Cu3Li (Pm-3m) by optB86b-vdW (remark: doubtful) => average vF 7.877 10⁵ m/s
FePdS2 (P-6m2), at 8 GPa by DFT (PBEsol) (remark: doubtful) => average vF 2.699 10⁵ m/s, electron spin polarization in an energy window around EF -17.32 %, max. atomic spin moment ms 0.493 μB, magnetocrystalline anisotropy per atom (positive favours an easy axis over an easy plane) 0.011 meV per atom, uniaxial magnetocrystalline anisotropy constant Ku (positive for easy axis) 0.122 MJ/m³, orbital magnetic moment of the most magnetic element 0.023 μB